{"formula": "As2 Ni1 O6", "sg": "P-31m", "case": "temperature: 300", "xc": "r2SCAN+U+rVV10", "Γ_4ph/Γ_total of heat-carrying phonons at 300 K (r2SCAN+U, BTE) [%]": 3.4, "phonon mean free path at 50% cumulative lattice thermal conductivity at 300 K (BTE, r2SCAN+U) [nm]": 64.5}
{"formula": "Mo1 Na1 O2", "sg": "R-3m", "case": "temperature: 300", "xc": "r2SCAN+U", "Γ_4ph/Γ_total of heat-carrying phonons at 300 K (r2SCAN+U, BTE) [%]": 19.4, "phonon mean free path at 50% cumulative lattice thermal conductivity at 300 K (BTE, r2SCAN+U) [nm]": 37.0}
{"formula": "Ca2CuTeO6", "sg": "P-1", "case": "temperature: 300", "xc": "r2SCAN+U", "Γ_4ph/Γ_total of heat-carrying phonons at 300 K (r2SCAN+U, BTE) [%]": 18.7, "phonon mean free path at 50% cumulative lattice thermal conductivity at 300 K (BTE, r2SCAN+U) [nm]": 21.6}
{"formula": "KCoO2", "sg": "P4/nmm", "case": "temperature: 300", "xc": "r2SCAN+U+rVV10", "Γ_4ph/Γ_total of heat-carrying phonons at 300 K (r2SCAN+U, BTE) [%]": 12.0, "phonon mean free path at 50% cumulative lattice thermal conductivity at 300 K (BTE, r2SCAN+U) [nm]": 21.2}
{"formula": "Mg3 Ni1 O4", "sg": "Pm-3m", "case": "temperature: 300, grain: 20", "xc": "r2SCAN+U", "Γ_4ph/Γ_total of heat-carrying phonons at 300 K (r2SCAN+U, BTE) [%]": 6.1, "phonon mean free path at 50% cumulative lattice thermal conductivity at 300 K (BTE, r2SCAN+U) [nm]": 204.5}
{"formula": "Gd1 La1 O7 Ti2", "sg": "P21", "case": "temperature: 300", "xc": "r2SCAN+U", "Γ_4ph/Γ_total of heat-carrying phonons at 300 K (r2SCAN+U, BTE) [%]": 6.1, "phonon mean free path at 50% cumulative lattice thermal conductivity at 300 K (BTE, r2SCAN+U) [nm]": 45.1}
{"formula": "Rh2WO6", "sg": "Pbcn", "xc": "r2SCAN+U", "Γ_4ph/Γ_total of heat-carrying phonons at 300 K (r2SCAN+U, BTE) [%]": 2.0}
{"formula": "Co2 La3 Nb1 O9", "sg": "P21/c", "case": "temperature: 300", "xc": "r2SCAN+U", "Γ_4ph/Γ_total of heat-carrying phonons at 300 K (r2SCAN+U, BTE) [%]": 4.0, "phonon mean free path at 50% cumulative lattice thermal conductivity at 300 K (BTE, r2SCAN+U) [nm]": 26.7}
{"formula": "Cu3 K1 O4", "sg": "P4/mmm", "case": "temperature: 300", "xc": "r2SCAN+U", "Γ_4ph/Γ_total of heat-carrying phonons at 300 K (r2SCAN+U, BTE) [%]": 19.1, "phonon mean free path at 50% cumulative lattice thermal conductivity at 300 K (BTE, r2SCAN+U) [nm]": 8.5}
{"formula": "Co1 Cs1 Mn2 O6", "sg": "P-31m", "case": "temperature: 300", "xc": "r2SCAN+U", "Γ_4ph/Γ_total of heat-carrying phonons at 300 K (r2SCAN+U, BTE) [%]": 5.7, "phonon mean free path at 50% cumulative lattice thermal conductivity at 300 K (BTE, r2SCAN+U) [nm]": 45.0}
{"formula": "monoclinic copper monoxide", "sg": "C2/c", "case": "temperature: 300", "xc": "r2SCAN+U", "Γ_4ph/Γ_total of heat-carrying phonons at 300 K (r2SCAN+U, BTE) [%]": 7.6, "phonon mean free path at 50% cumulative lattice thermal conductivity at 300 K (BTE, r2SCAN+U) [nm]": 81.1, "enhancement of lattice thermal conductivity by isotopic purification at 300 K (r2SCAN+U) [%]": 3.8}
{"formula": "2H-copper(I) chromite", "case": "temperature: 300, grain: 1000", "xc": "r2SCAN+U", "Γ_4ph/Γ_total of heat-carrying phonons at 300 K (r2SCAN+U, BTE) [%]": 13.1, "phonon mean free path at 50% cumulative lattice thermal conductivity at 300 K (BTE, r2SCAN+U) [nm]": 132.9}
{"formula": "ordered Cs0.5Na0.5VSi2O6", "sg": "C2/m", "case": "temperature: 300", "xc": "r2SCAN+U", "Γ_4ph/Γ_total of heat-carrying phonons at 300 K (r2SCAN+U, BTE) [%]": 5.5, "phonon mean free path at 50% cumulative lattice thermal conductivity at 300 K (BTE, r2SCAN+U) [nm]": 17.9}
{"formula": "In1 Mo1 O3", "sg": "R3c", "case": "temperature: 300", "xc": "r2SCAN+U", "Γ_4ph/Γ_total of heat-carrying phonons at 300 K (r2SCAN+U, BTE) [%]": 3.7, "phonon mean free path at 50% cumulative lattice thermal conductivity at 300 K (BTE, r2SCAN+U) [nm]": 135.7}
{"formula": "Bi1 Ga1 Mn1 O5", "sg": "Pbam", "case": "temperature: 300", "xc": "r2SCAN+U", "Γ_4ph/Γ_total of heat-carrying phonons at 300 K (r2SCAN+U, BTE) [%]": 9.4, "phonon mean free path at 50% cumulative lattice thermal conductivity at 300 K (BTE, r2SCAN+U) [nm]": 36.5}
{"formula": "Ca1 Co6 O12", "sg": "P-1", "case": "temperature: 300", "xc": "r2SCAN+U", "Γ_4ph/Γ_total of heat-carrying phonons at 300 K (r2SCAN+U, BTE) [%]": 4.5, "phonon mean free path at 50% cumulative lattice thermal conductivity at 300 K (BTE, r2SCAN+U) [nm]": 43.5}
{"formula": "KAlV3O8", "sg": "Cm", "case": "temperature: 300", "xc": "r2SCAN+U", "Γ_4ph/Γ_total of heat-carrying phonons at 300 K (r2SCAN+U, BTE) [%]": 7.4, "phonon mean free path at 50% cumulative lattice thermal conductivity at 300 K (BTE, r2SCAN+U) [nm]": 19.1}
{"formula": "Mo1 Nb1 O5", "sg": "Cm", "case": "temperature: 300", "xc": "r2SCAN+U", "Γ_4ph/Γ_total of heat-carrying phonons at 300 K (r2SCAN+U, BTE) [%]": 5.6, "phonon mean free path at 50% cumulative lattice thermal conductivity at 300 K (BTE, r2SCAN+U) [nm]": 30.5}
{"formula": "Mg1 Ni1 O2", "sg": "R-3m", "case": "temperature: 300", "xc": "r2SCAN+U", "Γ_4ph/Γ_total of heat-carrying phonons at 300 K (r2SCAN+U, BTE) [%]": 6.0, "phonon mean free path at 50% cumulative lattice thermal conductivity at 300 K (BTE, r2SCAN+U) [nm]": 48.2, "enhancement of lattice thermal conductivity by isotopic purification at 300 K (r2SCAN+U) [%]": 6.1}
{"formula": "cupric selenite (CuSeO3)", "sg": "Pbca", "case": "temperature: 300", "xc": "r2SCAN+U", "Γ_4ph/Γ_total of heat-carrying phonons at 300 K (r2SCAN+U, BTE) [%]": 8.0, "phonon mean free path at 50% cumulative lattice thermal conductivity at 300 K (BTE, r2SCAN+U) [nm]": 32.3}
{"formula": "Ni2O3", "sg": "C2/m", "case": "temperature: 300", "xc": "r2SCAN+U", "Γ_4ph/Γ_total of heat-carrying phonons at 300 K (r2SCAN+U, BTE) [%]": 3.1, "phonon mean free path at 50% cumulative lattice thermal conductivity at 300 K (BTE, r2SCAN+U) [nm]": 49.7}
{"formula": "Tl2Ni2(SO4)3 langbeinite", "case": "temperature: 300", "xc": "r2SCAN+U", "Γ_4ph/Γ_total of heat-carrying phonons at 300 K (r2SCAN+U, BTE) [%]": 22.0, "phonon mean free path at 50% cumulative lattice thermal conductivity at 300 K (BTE, r2SCAN+U) [nm]": 31.8}
{"formula": "sodium cuprate(III) (NaCuO2)", "sg": "Pnma", "case": "temperature: 300", "xc": "r2SCAN+U", "Γ_4ph/Γ_total of heat-carrying phonons at 300 K (r2SCAN+U, BTE) [%]": 13.5, "phonon mean free path at 50% cumulative lattice thermal conductivity at 300 K (BTE, r2SCAN+U) [nm]": 11.9}
{"formula": "K1 Mg1 O12 Pb2 V3 Zn1", "sg": "Ibca", "xc": "r2SCAN+U", "Γ_4ph/Γ_total of heat-carrying phonons at 300 K (r2SCAN+U, BTE) [%]": 14.9}